Crystal  Space group  Theory  Average volume per atom [Å3/atom]
orthorhombic TaNbO5  Pmc21  GGA-PBE  18